Crystal, Symmetry, Method, Transverse elastic wave velocity in the polycrystal [km/s], θD from the mean sound velocity [K]
RbKS, Pnma, DFT (PBEsol), 1.929, 202.7
Cr₄Zn₂CAs, P3̄m1, DFT (PBEsol), 3.542, 514.4
VRuCoPt, Pmmm, DFT (PBEsol), 3.681, 521.7
Cu₂ZnSiSe₂Te₂, C2, DFT (PBEsol), 2.218, 258.7